At the r²SCAN+U level, FeP$_3$O$_{11}$ [C2/c] shows a one-dimensional rms displacement of Fe atoms at 0 K of 0.042 angstrom, a one-dimensional rms displacement of P atoms at 0 K of 0.044 angstrom and a one-dimensional rms displacement of O atoms at 0 K of 0.062 angstrom. At the r²SCAN level, TlCuPO$_4$ [C2/c] shows a one-dimensional rms displacement of Tl atoms at 0 K of 0.044 angstrom, a one-dimensional rms displacement of Cu atoms at 0 K of 0.043 angstrom, a one-dimensional rms displacement of P atoms at 0 K of 0.043 angstrom and a one-dimensional rms displacement of O atoms at 0 K of 0.062 angstrom. According to r²SCAN+rVV10, VO$_2$F [Pnma] has a one-dimensional rms displacement of V atoms at 0 K of 0.041 angstrom, a one-dimensional rms displacement of O atoms at 0 K of 0.061 angstrom and a one-dimensional rms displacement of F atoms at 0 K of 0.067 angstrom. At the r²SCAN+U level, LiYMo$_3$O$_8$ [P3m1] shows a one-dimensional rms displacement of Li atoms at 0 K of 0.076 angstrom, a one-dimensional rms displacement of Y atoms at 0 K of 0.038 angstrom, a one-dimensional rms displacement of Mo atoms at 0 K of 0.034 angstrom and a one-dimensional rms displacement of O atoms at 0 K of 0.055 angstrom. At the r²SCAN+U level, Ca(VO)$_2$(PO$_4$)$_2$ [Fdd2] shows a one-dimensional rms displacement of Ca atoms at 0 K of 0.053 angstrom, a one-dimensional rms displacement of V atoms at 0 K of 0.038 angstrom, a one-dimensional rms displacement of P atoms at 0 K of 0.038 angstrom and a one-dimensional rms displacement of O atoms at 0 K of 0.056 angstrom. According to r²SCAN+rVV10, HgCd$_2$Te$_2$Se [Cmc2$_1$] has a one-dimensional rms displacement of Hg atoms at 0 K of 0.049 angstrom, a one-dimensional rms displacement of Cd atoms at 0 K of 0.050 angstrom, a one-dimensional rms displacement of Te atoms at 0 K of 0.043 angstrom and a one-dimensional rms displacement of Se atoms at 0 K of 0.047 angstrom. According to r²SCAN, CaLaO$_2$(O$_2$) [Cm] has a one-dimensional rms displacement of Ca atoms at 0 K of 0.050 angstrom, a one-dimensional rms displacement of La atoms at 0 K of 0.034 angstrom and a one-dimensional rms displacement of O atoms at 0 K of 0.068 angstrom. At the r²SCAN level, AgMgAsO$_4$ [I-4] shows a one-dimensional rms displacement of Ag atoms at 0 K of 0.051 angstrom, a one-dimensional rms displacement of Mg atoms at 0 K of 0.054 angstrom, a one-dimensional rms displacement of As atoms at 0 K of 0.040 angstrom and a one-dimensional rms displacement of O atoms at 0 K of 0.064 angstrom. At the r²SCAN level, LiNbO3-type LiTaO$_3$ shows a one-dimensional rms displacement of Li atoms at 0 K of 0.089 angstrom, a one-dimensional rms displacement of Ta atoms at 0 K of 0.027 angstrom and a one-dimensional rms displacement of O atoms at 0 K of 0.054 angstrom. At the r²SCAN level, ZnGaAlF$_6$ [P312] shows a one-dimensional rms displacement of Zn atoms at 0 K of 0.048 angstrom, a one-dimensional rms displacement of Ga atoms at 0 K of 0.066 angstrom, a one-dimensional rms displacement of Al atoms at 0 K of 0.050 angstrom and a one-dimensional rms displacement of F atoms at 0 K of 0.067 angstrom. At the r²SCAN+rVV10 level, AsTeCl [P3m1] shows a one-dimensional rms displacement of As atoms at 0 K of 0.046 angstrom, a one-dimensional rms displacement of Te atoms at 0 K of 0.040 angstrom and a one-dimensional rms displacement of Cl atoms at 0 K of 0.065 angstrom. At the r²SCAN level, CdAl$_4$P$_4$Se [R3m] shows a one-dimensional rms displacement of Cd atoms at 0 K of 0.046 angstrom, a one-dimensional rms displacement of Al atoms at 0 K of 0.052 angstrom, a one-dimensional rms displacement of P atoms at 0 K of 0.049 angstrom and a one-dimensional rms displacement of Se atoms at 0 K of 0.044 angstrom. At the r²SCAN level, La(SeO$_4$)F [C2/m] shows a one-dimensional rms displacement of La atoms at 0 K of 0.035 angstrom, a one-dimensional rms displacement of Se atoms at 0 K of 0.038 angstrom, a one-dimensional rms displacement of O atoms at 0 K of 0.070 angstrom and a one-dimensional rms displacement of F atoms at 0 K of 0.077 angstrom. At the r²SCAN+U level, CoPO$_4$ [C222$_1$] shows a one-dimensional rms displacement of Co atoms at 0 K of 0.049 angstrom, a one-dimensional rms displacement of P atoms at 0 K of 0.048 angstrom and a one-dimensional rms displacement of O atoms at 0 K of 0.069 angstrom. At the r²SCAN+rVV10 level, SrAg2SnSe2S2 [C2] shows a one-dimensional rms displacement of Ag atoms at 0 K of 0.053 angstrom, a one-dimensional rms displacement of Sr atoms at 0 K of 0.052 angstrom, a one-dimensional rms displacement of Sn atoms at 0 K of 0.040 angstrom, a one-dimensional rms displacement of Se atoms at 0 K of 0.047 angstrom and a one-dimensional rms displacement of S atoms at 0 K of 0.058 angstrom. At the r²SCAN+rVV10 level, Mg$_3$Te$_2$Se [Cc] shows a one-dimensional rms displacement of Mg atoms at 0 K of 0.063 angstrom, a one-dimensional rms displacement of Te atoms at 0 K of 0.044 angstrom and a one-dimensional rms displacement of Se atoms at 0 K of 0.047 angstrom. At the r²SCAN level, PtVO$_4$ [I4$_1$md] shows a one-dimensional rms displacement of Pt atoms at 0 K of 0.023 angstrom, a one-dimensional rms displacement of V atoms at 0 K of 0.037 angstrom and a one-dimensional rms displacement of O atoms at 0 K of 0.051 angstrom. According to r²SCAN+rVV10, Pb$_{15}$TiO$_{17}$ [Pmm2] has a one-dimensional rms displacement of Pb atoms at 0 K of 0.035 angstrom, a one-dimensional rms displacement of Ti atoms at 0 K of 0.040 angstrom and a one-dimensional rms displacement of O atoms at 0 K of 0.061 angstrom. According to r²SCAN, Y(HCO$_2$)$_3$ [R3m] has a one-dimensional rms displacement of Y atoms at 0 K of 0.037 angstrom, a one-dimensional rms displacement of H atoms at 0 K of 0.145 angstrom, a one-dimensional rms displacement of C atoms at 0 K of 0.061 angstrom and a one-dimensional rms displacement of O atoms at 0 K of 0.064 angstrom. According to r²SCAN, Sr$_2$ZnRhO$_6$ [P2$_1$/c] has a one-dimensional rms displacement of Sr atoms at 0 K of 0.042 angstrom, a one-dimensional rms displacement of Zn atoms at 0 K of 0.041 angstrom, a one-dimensional rms displacement of Rh atoms at 0 K of 0.031 angstrom and a one-dimensional rms displacement of O atoms at 0 K of 0.061 angstrom. According to r²SCAN+rVV10, CaBr$_2$·6H$_2$O [P321] has a one-dimensional rms displacement of Ca atoms at 0 K of 0.054 angstrom, a one-dimensional rms displacement of O atoms at 0 K of 0.076 angstrom, a one-dimensional rms displacement of H atoms at 0 K of 0.156 angstrom and a one-dimensional rms displacement of Br atoms at 0 K of 0.054 angstrom. At the r²SCAN+rVV10 level, MgMn$_3$Te$_4$ [P-4m2] shows a one-dimensional rms displacement of Mg atoms at 0 K of 0.064 angstrom, a one-dimensional rms displacement of Mn atoms at 0 K of 0.054 angstrom and a one-dimensional rms displacement of Te atoms at 0 K of 0.045 angstrom. According to r²SCAN, BaAl$_2$Sb$_2$O$_7$ [R32] has a one-dimensional rms displacement of Ba atoms at 0 K of 0.041 angstrom, a one-dimensional rms displacement of Al atoms at 0 K of 0.046 angstrom, a one-dimensional rms displacement of Sb atoms at 0 K of 0.038 angstrom and a one-dimensional rms displacement of O atoms at 0 K of 0.064 angstrom. According to r²SCAN, Ca$_2$AgRuO$_6$ [R3] has a one-dimensional rms displacement of Ag atoms at 0 K of 0.036 angstrom, a one-dimensional rms displacement of Ca atoms at 0 K of 0.050 angstrom, a one-dimensional rms displacement of Ru atoms at 0 K of 0.033 angstrom and a one-dimensional rms displacement of O atoms at 0 K of 0.059 angstrom. At the r²SCAN+rVV10 level, Ba$_2$MgSnS$_5$ [Cmc2$_1$] shows a one-dimensional rms displacement of Ba atoms at 0 K of 0.040 angstrom, a one-dimensional rms displacement of Mg atoms at 0 K of 0.063 angstrom, a one-dimensional rms displacement of Sn atoms at 0 K of 0.040 angstrom and a one-dimensional rms displacement of S atoms at 0 K of 0.057 angstrom. At the r²SCAN+U level, Mn$_2$NbO$_3$(PO$_4$) [Cm] shows a one-dimensional rms displacement of Mn atoms at 0 K of 0.046 angstrom, a one-dimensional rms displacement of Nb atoms at 0 K of 0.033 angstrom, a one-dimensional rms displacement of P atoms at 0 K of 0.041 angstrom and a one-dimensional rms displacement of O atoms at 0 K of 0.060 angstrom. According to r²SCAN+rVV10, B$_2$S$_2$O$_9$ [C2] has a one-dimensional rms displacement of B atoms at 0 K of 0.052 angstrom, a one-dimensional rms displacement of S atoms at 0 K of 0.040 angstrom and a one-dimensional rms displacement of O atoms at 0 K of 0.056 angstrom. According to r²SCAN, YScGe$_2$O$_7$ [C2] has a one-dimensional rms displacement of Y atoms at 0 K of 0.038 angstrom, a one-dimensional rms displacement of Sc atoms at 0 K of 0.041 angstrom, a one-dimensional rms displacement of Ge atoms at 0 K of 0.035 angstrom and a one-dimensional rms displacement of O atoms at 0 K of 0.059 angstrom. According to r²SCAN+rVV10, SrAg$_2$SiSe$_4$ [I222] has a one-dimensional rms displacement of Ag atoms at 0 K of 0.054 angstrom, a one-dimensional rms displacement of Sr atoms at 0 K of 0.051 angstrom, a one-dimensional rms displacement of Si atoms at 0 K of 0.049 angstrom and a one-dimensional rms displacement of Se atoms at 0 K of 0.046 angstrom. According to r²SCAN+U, InCrVF$_6$ [P312] has a one-dimensional rms displacement of In atoms at 0 K of 0.055 angstrom, a one-dimensional rms displacement of Cr atoms at 0 K of 0.045 angstrom, a one-dimensional rms displacement of V atoms at 0 K of 0.047 angstrom and a one-dimensional rms displacement of F atoms at 0 K of 0.068 angstrom. At the r²SCAN+U level, Mn$_3$FeO$_8$ [P6$_3$mc] shows a one-dimensional rms displacement of Mn atoms at 0 K of 0.035 angstrom, a one-dimensional rms displacement of Fe atoms at 0 K of 0.037 angstrom and a one-dimensional rms displacement of O atoms at 0 K of 0.051 angstrom. At the r²SCAN+U level, Mg2MnTaO6 [P1] shows a one-dimensional rms displacement of Mg atoms at 0 K of 0.050 angstrom, a one-dimensional rms displacement of Mn atoms at 0 K of 0.037 angstrom, a one-dimensional rms displacement of Ta atoms at 0 K of 0.027 angstrom and a one-dimensional rms displacement of O atoms at 0 K of 0.053 angstrom.